First-principles data

- a-HfO2 with a surface OH coverage of 6.7 per nm², tetrakis(dimethylamido)hafnium adsorbed on a full inhibitor layer of p-toluidine (bound by toluidine + OH* → C7H8N* + H2O; 4.2 per nm²), less one molecule per cell,, 1.19 nm² supercell: HSE06-D3(BJ)//r2SCAN+rVV10 (remark: not checked against measurements; one patch of a glass that a learned potential made) molecular E_ads, negative for exothermic adsorption -0.92 eV
- TiN (100), bare, MoO2Cl2 adsorbed on a full inhibitor layer of octylphosphonic acid (bound by OctPO3H2 → PC8H18O3* + ½ H2; 5.0 per nm²), less one molecule per cell,, 1.78 nm² supercell: r2SCAN+rVV10 (remark: not checked against measurements; its electronic state is in doubt) molecular E_ads, negative for exothermic adsorption -0.84 eV
- a-SiO2 with a surface OH coverage of 4.1 per nm², tricarbonyl(trimethylenemethane)ruthenium adsorbed on a full inhibitor layer of (dimethylamino)dimethyl(octyl)silane (bound by SiMe2(nOct)(NMe2) + H* → SiC10H23* + C2H7N; 2.8 per nm²), less one molecule per cell,, 1.45 nm² supercell: ωB97M-V//r2SCAN+rVV10 (remark: not checked against measurements; one patch of a glass that a learned potential made; the reference layer relaxed to a lower form; the slab has a lower form) molecular E_ads, negative for exothermic adsorption -0.78 eV
- clean W(110), ZrCl4 adsorbed on a full inhibitor layer of aniline (bound by aniline → C6H6N* + ½ H2; 2.7 per nm²), 1.48 nm² supercell: r2SCAN+rVV10 (remark: not checked against measurements) molecular E_ads, negative for exothermic adsorption -0.80 eV